Q: What does r2SCAN+rVV10 give for InAlP2 (I-42d) (temperature: 300)?
A: The r2SCAN-BTE phonon thermal conductivity at 300 K, maximised over all directions is 28.61 W/m·K, the isotropic average of the lattice thermal conductivity tensor at 300 K without isotopic disorder (phonon Boltzmann equation, r2SCAN meta-GGA) is 28.47 W/m·K, the four-phonon contribution to the total scattering rate of heat-carrying phonons at 300 K (BTE, r2SCAN) is 8.0 %, the phonon mean free path at 50% cumulative lattice thermal conductivity at 300 K (BTE, r2SCAN) is 853.5 nm, the lattice thermal conductivity along the a axis at 300 K from the Boltzmann transport equation with r2SCAN is 28.33 W/m·K and the phonon thermal conductivity along b at 300 K from r²SCAN Boltzmann transport calculations is 28.33 W/m·K.

Q: What does DFT (r2SCAN) give for Ca4ZnAl2Si3Te2 (P63/mmc) (temperature: 300) (remark: without scattering by electrons; metallic, and in good metals electrons carry most of the heat; the lattice part leaves out scattering by electrons, so may be too high)?
A: The r2SCAN-BTE phonon thermal conductivity at 300 K, maximised over all directions is 5.66 W/m·K, the isotropic average of the lattice thermal conductivity tensor at 300 K without isotopic disorder (phonon Boltzmann equation, r2SCAN meta-GGA) is 4.81 W/m·K, the lattice thermal conductivity along the a axis at 300 K from the Boltzmann transport equation with r2SCAN is 5.66 W/m·K, the phonon thermal conductivity along b at 300 K from r²SCAN Boltzmann transport calculations is 5.66 W/m·K and the lattice thermal conductivity along [001] at 300 K obtained by solving the BTE with r2SCAN force constants is 2.61 W/m·K.

Task: estimate the DFT (r2SCAN) result for MoO3 (No. 148) (temperature: 300).
Answer: r2SCAN-BTE phonon thermal conductivity at 300 K, maximised over all directions 4.26 W/m·K, isotropic average of the lattice thermal conductivity tensor at 300 K without isotopic disorder (phonon Boltzmann equation, r2SCAN meta-GGA) 4.23 W/m·K, four-phonon contribution to the total scattering rate of heat-carrying phonons at 300 K (BTE, r2SCAN) 7.9 %, phonon mean free path at 50% cumulative lattice thermal conductivity at 300 K (BTE, r2SCAN) 14.1 nm, lattice thermal conductivity along the a axis at 300 K from the Boltzmann transport equation with r2SCAN 4.18 W/m·K and phonon thermal conductivity along b at 300 K from r²SCAN Boltzmann transport calculations 4.18 W/m·K

Q: What does DFT (r2SCAN) give for Ti2Ta2O9 (No. 59) (temperature: 300)?
A: The r2SCAN-BTE phonon thermal conductivity at 300 K, maximised over all directions is 9.03 W/m·K, the isotropic average of the lattice thermal conductivity tensor at 300 K without isotopic disorder (phonon Boltzmann equation, r2SCAN meta-GGA) is 5.72 W/m·K, the four-phonon contribution to the total scattering rate of heat-carrying phonons at 300 K (BTE, r2SCAN) is 8.3 %, the phonon mean free path at 50% cumulative lattice thermal conductivity at 300 K (BTE, r2SCAN) is 33.6 nm, the lattice thermal conductivity along the a axis at 300 K from the Boltzmann transport equation with r2SCAN is 2.91 W/m·K and the phonon thermal conductivity along b at 300 K from r²SCAN Boltzmann transport calculations is 9.03 W/m·K.

Task: estimate the r2SCAN+rVV10 result for In4TeSe2 (No. 58) (temperature: 300).
Answer: r2SCAN-BTE phonon thermal conductivity at 300 K, maximised over all directions 0.69 W/m·K, isotropic average of the lattice thermal conductivity tensor at 300 K without isotopic disorder (phonon Boltzmann equation, r2SCAN meta-GGA) 0.52 W/m·K, four-phonon contribution to the total scattering rate of heat-carrying phonons at 300 K (BTE, r2SCAN) 22.1 %, phonon mean free path at 50% cumulative lattice thermal conductivity at 300 K (BTE, r2SCAN) 19.1 nm, lattice thermal conductivity along the a axis at 300 K from the Boltzmann transport equation with r2SCAN 0.41 W/m·K and phonon thermal conductivity along b at 300 K from r²SCAN Boltzmann transport calculations 0.47 W/m·K

Task: estimate the r2SCAN+rVV10 result for In4AsP3 (No. 31).
Answer: r2SCAN-BTE phonon thermal conductivity at 300 K, maximised over all directions 38.59 W/m·K

Task: estimate the DFT (r2SCAN) result for YScB2N4 (No. 166) (temperature: 300).
Answer: r2SCAN-BTE phonon thermal conductivity at 300 K, maximised over all directions 25.44 W/m·K, isotropic average of the lattice thermal conductivity tensor at 300 K without isotopic disorder (phonon Boltzmann equation, r2SCAN meta-GGA) 22.05 W/m·K, four-phonon contribution to the total scattering rate of heat-carrying phonons at 300 K (BTE, r2SCAN) 10.3 %, phonon mean free path at 50% cumulative lattice thermal conductivity at 300 K (BTE, r2SCAN) 66.6 nm, lattice thermal conductivity along the a axis at 300 K from the Boltzmann transport equation with r2SCAN 20.26 W/m·K and phonon thermal conductivity along b at 300 K from r²SCAN Boltzmann transport calculations 20.26 W/m·K

Q: What does r2SCAN+rVV10 give for TlIn3P4 (P-43m) (temperature: 300)?
A: The r2SCAN-BTE phonon thermal conductivity at 300 K, maximised over all directions is 21.28 W/m·K, the isotropic average of the lattice thermal conductivity tensor at 300 K without isotopic disorder (phonon Boltzmann equation, r2SCAN meta-GGA) is 21.45 W/m·K, the four-phonon contribution to the total scattering rate of heat-carrying phonons at 300 K (BTE, r2SCAN) is 28.4 %, the phonon mean free path at 50% cumulative lattice thermal conductivity at 300 K (BTE, r2SCAN) is 172.6 nm, the lattice thermal conductivity along the a axis at 300 K from the Boltzmann transport equation with r2SCAN is 21.28 W/m·K and the phonon thermal conductivity along b at 300 K from r²SCAN Boltzmann transport calculations is 21.28 W/m·K.

Task: estimate the r2SCAN+rVV10 result for ZrBr2 (P63/mmc) (temperature: 300).
Answer: r2SCAN-BTE phonon thermal conductivity at 300 K, maximised over all directions 21.41 W/m·K, isotropic average of the lattice thermal conductivity tensor at 300 K without isotopic disorder (phonon Boltzmann equation, r2SCAN meta-GGA) 15.14 W/m·K, four-phonon contribution to the total scattering rate of heat-carrying phonons at 300 K (BTE, r2SCAN) 4.5 %, phonon mean free path at 50% cumulative lattice thermal conductivity at 300 K (BTE, r2SCAN) 73.2 nm, lattice thermal conductivity along the a axis at 300 K from the Boltzmann transport equation with r2SCAN 21.41 W/m·K and phonon thermal conductivity along b at 300 K from r²SCAN Boltzmann transport calculations 21.41 W/m·K

Q: What does DFT (r2SCAN) give for Be2B2O5 (No. 5) (temperature: 300)?
A: The r2SCAN-BTE phonon thermal conductivity at 300 K, maximised over all directions is 76.23 W/m·K, the isotropic average of the lattice thermal conductivity tensor at 300 K without isotopic disorder (phonon Boltzmann equation, r2SCAN meta-GGA) is 60.60 W/m·K, the four-phonon contribution to the total scattering rate of heat-carrying phonons at 300 K (BTE, r2SCAN) is 3.0 %, the phonon mean free path at 50% cumulative lattice thermal conductivity at 300 K (BTE, r2SCAN) is 75.8 nm, the lattice thermal conductivity along the a axis at 300 K from the Boltzmann transport equation with r2SCAN is 62.98 W/m·K and the phonon thermal conductivity along b at 300 K from r²SCAN Boltzmann transport calculations is 57.05 W/m·K.

Task: estimate the DFT (r2SCAN) result for MgCd2As2 (No. 73) (temperature: 300).
Answer: r2SCAN-BTE phonon thermal conductivity at 300 K, maximised over all directions 0.91 W/m·K, isotropic average of the lattice thermal conductivity tensor at 300 K without isotopic disorder (phonon Boltzmann equation, r2SCAN meta-GGA) 0.86 W/m·K, four-phonon contribution to the total scattering rate of heat-carrying phonons at 300 K (BTE, r2SCAN) 16.6 %, phonon mean free path at 50% cumulative lattice thermal conductivity at 300 K (BTE, r2SCAN) 48.1 nm, lattice thermal conductivity along the a axis at 300 K from the Boltzmann transport equation with r2SCAN 0.91 W/m·K and phonon thermal conductivity along b at 300 K from r²SCAN Boltzmann transport calculations 0.86 W/m·K

Q: What does r2SCAN+D4 give for WO2 (No. 194) (temperature: 300)?
A: The r2SCAN-BTE phonon thermal conductivity at 300 K, maximised over all directions is 263.14 W/m·K, the isotropic average of the lattice thermal conductivity tensor at 300 K without isotopic disorder (phonon Boltzmann equation, r2SCAN meta-GGA) is 188.04 W/m·K, the four-phonon contribution to the total scattering rate of heat-carrying phonons at 300 K (BTE, r2SCAN) is 1.4 %, the phonon mean free path at 50% cumulative lattice thermal conductivity at 300 K (BTE, r2SCAN) is 238.3 nm, the lattice thermal conductivity along the a axis at 300 K from the Boltzmann transport equation with r2SCAN is 263.14 W/m·K and the phonon thermal conductivity along b at 300 K from r²SCAN Boltzmann transport calculations is 263.14 W/m·K.